DFT results

compound & symmetry & method & result \\
\hline
Ca$_{2}$FeO$_{12}$Si$_{4}$Zn & #5 & Boltzmann equation in r2SCAN+U & share of the lattice thermal conductivity that is tunnelling between modes at 300 K by the Boltzmann equation in r2SCAN+U 16.02 %; mean width of the phonons, as a share of their frequency, in r2SCAN+U at 300 K 2.2 % \\
B$_{4}$CrNO$_{6}$ & #176 & Boltzmann equation in r2SCAN+U & share of the lattice thermal conductivity that is tunnelling between modes at 300 K by the Boltzmann equation in r2SCAN+U 2.20 %; mean width of the phonons, as a share of their frequency, at 300 K by the Boltzmann equation in r2SCAN+U 1.18 % \\
KCuO2 & Immm & Boltzmann equation in r2SCAN+U & share of the lattice thermal conductivity that is tunnelling between modes at 300 K by the Boltzmann equation in r2SCAN+U 4.35 %; ratio of the lattice thermal conductivity in r2SCAN+U at 300 K in the best direction to that in the worst 5.9; lattice thermal conductivity in r2SCAN+U at 300 K in the worst direction 2.12 W/(m K); mean width of the phonons, as a share of their frequency, in r2SCAN+U at 300 K 2.6 %; mean lattice thermal conductivity at 300 K by the Boltzmann equation in r2SCAN+U 5.91 W/(m K) \\
Fe$_{2}$O$_{5}$P & #15 & Boltzmann equation in r2SCAN+U & share of the lattice thermal conductivity that is tunnelling between modes at 300 K by the Boltzmann equation in r2SCAN+U 15.75 %; mean width of the phonons, as a share of their frequency, in r2SCAN+U at 300 K 3.0 % \\
MoO$_{3}$Sm & #148 & Boltzmann equation in r2SCAN+U & share of the lattice thermal conductivity that is tunnelling between modes at 300 K by the Boltzmann equation in r2SCAN+U 4.00 %; mean width of the phonons, as a share of their frequency, in r2SCAN+U at 300 K 2.0 % \\
Ba3Y2Cu2PtO10 & C2/m & Boltzmann equation in r2SCAN+U & share of the lattice thermal conductivity that is tunnelling between modes at 300 K by the Boltzmann equation in r2SCAN+U 10.18 %; mean width of the phonons, as a share of their frequency, at 300 K by the Boltzmann equation in r2SCAN+U 2.08 % \\
CaO$_{8}$ThV$_{2}$ & #119 & Boltzmann equation in r2SCAN+U & share of the lattice thermal conductivity that is tunnelling between modes at 300 K by the Boltzmann equation in r2SCAN+U 4.71 %; ratio of the best direction's lattice thermal conductivity to the worst's at 300 K by the Boltzmann equation in r2SCAN+U 1.24; lattice thermal conductivity in its worst direction at 300 K by the Boltzmann equation in r2SCAN+U 5.72 W/(m K); mean width of the phonons, as a share of their frequency, in r2SCAN+U at 300 K 2.3 %; mean lattice thermal conductivity in r2SCAN+U at 300 K 6.18 W/(m K) \\
Al$_{2}$CuO$_{4}$ & #141 & Boltzmann equation in r2SCAN+U & share of the lattice thermal conductivity that is tunnelling between modes at 300 K by the Boltzmann equation in r2SCAN+U 12.60 %; mean width of the phonons, as a share of their frequency, in r2SCAN+U at 300 K 2.6 % \\